| crystal | symmetry | case | functional | remark | surface energy [J/m2] |
|---|---|---|---|---|---|
| thallium arsenic selenide (Tl3AsSe3) | No. 160 | (11-20) surface, t_film = 4.9 Å | DFT (PBEsol) | - | 0.24 |
| Ti2NiAu | P4mm | (110) surface, 4.5 Å film | SevenNet-0 (machine-learned potential) | - | 1.23 |
| tantalum nitride (TaN) | No. 109 | (110) surface, t_film = 13.3 Å | r²SCAN+SOC | doubtful: it includes the strain energy of another functional's geometry | 3.18 |
| Cs2Pt3Te4 | Fmmm | (110) surface, 9.0 Å film | HSE06 hybrid DFT | doubtful: it includes the strain energy of another functional's geometry | 0.73 |